rev-vdW-DF2 with HSE06 band edges run on 3R-molybdenum disulphide (space group #160), Bi incorporated on the S sublattice, Wyckoff site 3a, coordination number 3 with Mo ligands, mean distance 2.40 Å, each chemical potential equal to the energy per atom of the pure element (remark: not converged with the cell's size; not checked against measurements) finished: midgap formation energy = 2.13 eV, lowest-formation-energy charge state at midgap = -1 e
r2SCAN+rVV10 with HSE06 band edges run on Bi3SbTe6 (space group #166), K interstitial, atomically ordered alloy, each species in equilibrium with its pure elemental phase (remark: a lower state may be missing; not converged with the cell's size; not checked against measurements) finished: midgap formation energy = -0.78 eV, lowest-formation-energy charge state at midgap = 1 e
rev-vdW-DF2 with HSE06 band edges run on tungsten(VI) oxide (space group #14), Ru interstitial, using elemental reference phases for the atomic chemical potentials (remark: a lower state may be missing; an unsure finite-size correction; not checked against measurements) finished: midgap formation energy = -1.95 eV, lowest-formation-energy charge state at midgap = 5 e
rev-vdW-DF2 with HSE06 band edges run on rock-salt lead(II) selenide, Cr interstitial, using elemental reference phases for the atomic chemical potentials (remark: a lower state may be missing; not checked against measurements) finished: midgap formation energy = 1.47 eV, lowest-formation-energy charge state at midgap = 1 e
HSE06 run on ordered Ga0.25Al0.75P (space group #215), W incorporated on the Ga sublattice, atomically ordered alloy, each species in equilibrium with its pure elemental phase (remark: a hybrid suits this metal reservoir poorly; not checked against measurements) finished: midgap formation energy = 3.27 eV, lowest-formation-energy charge state at midgap = 1 e, defect formation energy ΔH_D,q (q = +1, E_F = E_V) = 2.12 eV, defect formation energy ΔH_D,q (q = 0, E_F = E_V) = 3.67 eV, defect formation energy ΔH_D,q (q = -1, E_F = E_V) = 5.70 eV
r2SCAN+rVV10 with HSE06 band edges run on GeAsSe (space group #52), Pd interstitial, using elemental reference phases for the atomic chemical potentials (remark: a lower state may be missing; not checked against measurements) finished: midgap formation energy = 0.49 eV, lowest-formation-energy charge state at midgap = 0.00 e
HSE06 run on cristobalite-like germanium diselenide (space group #122), N interstitial, using elemental reference phases for the atomic chemical potentials (remark: a lower state may be missing; not checked against measurements) finished: midgap formation energy = 2.55 eV, lowest-formation-energy charge state at midgap = 0.00 e, defect formation energy ΔH_D,q (q = +1, E_F = E_V) = 1.64 eV, defect formation energy ΔH_D,q (q = 0, E_F = E_V) = 2.55 eV, defect formation energy ΔH_D,q (q = -1, E_F = E_V) = 3.98 eV
HSE06 run on ScAl7N8 (space group Cm), Ce on Sc's site, an ordered alloy, with the pure elements as reservoirs (remark: a hybrid suits this metal reservoir poorly; not checked against measurements) finished: midgap formation energy = 2.19 eV, lowest-formation-energy charge state at midgap = 1 e, defect formation energy ΔH_D,q (q = +1, E_F = E_V) = -0.48 eV, defect formation energy ΔH_D,q (q = 0, E_F = E_V) = 2.42 eV
r2SCAN with HSE06 band edges run on luzonite Ga3AlAs4 (space group P-43m), Ge on Al's site, an ordered alloy, with the pure elements as reservoirs (remark: not checked against measurements) finished: midgap formation energy = 1.47 eV, lowest-formation-energy charge state at midgap = 1 e
r2SCAN with HSE06 band edges run on ordered ZnSe0.25S0.75 (space group #215), P incorporated on the S sublattice, atomically ordered alloy, each species in equilibrium with its pure elemental phase (remark: not checked against measurements) finished: midgap formation energy = 1.91 eV, lowest-formation-energy charge state at midgap = -1 e
r2SCAN+rVV10 with HSE06 band edges run on orthorhombic antimony triselenide (space group #62), Pt interstitial, using elemental reference phases for the atomic chemical potentials (remark: a lower state may be missing; not checked against measurements) finished: midgap formation energy = 0.67 eV, lowest-formation-energy charge state at midgap = 0.00 e
r2SCAN with HSE06 band edges run on Si2CN4 (space group Aea2), Ta on C's site, with the pure elements as reservoirs (remark: not converged with the cell's size; not checked against measurements) finished: midgap formation energy = 1.18 eV, lowest-formation-energy charge state at midgap = 1 e